First-principles data

[rev-vdW-DF2 with spin-orbit coupling] 6-layer stack of InSe in AbbA BccB CaaC AbbA BccB CaaC stacking, stacking listed bottom to top, anions in uppercase (remark: not checked against measurements): layer-resolved VBM weight (layer 6, numbered bottom to top) = 9 %, E_C(Γ) − E_vac,top = -5.090 eV, projected weight of the lowest-energy conduction band state on layer 1 from the bottom = 12 %, projected weight of the lowest-energy conduction band state on layer 2 from the bottom = 16 %, projected weight of the lowest-energy conduction band state on layer 3 from the bottom = 18 %, projected weight of the lowest-energy conduction band state on layer 4 from the bottom = 19 %
[r2SCAN+rVV10] AbA-BcB-CaC-AbA-BcB-CaC stacked 6-layer MoSe₂, stacking listed bottom to top, anions in uppercase (remark: not checked against measurements): layer-resolved VBM weight (layer 6, numbered bottom to top) = 17 %, CBM energy at 0.56 of the distance from Γ to K, referenced to the top-surface vacuum level = -4.299 eV, projected weight of the lowest-energy conduction band state on layer 1 from the bottom = 24 %, projected weight of the lowest-energy conduction band state on layer 2 from the bottom = 39 %, projected weight of the lowest-energy conduction band state on layer 3 from the bottom = 25 %, projected weight of the lowest-energy conduction band state on layer 4 from the bottom = 9 %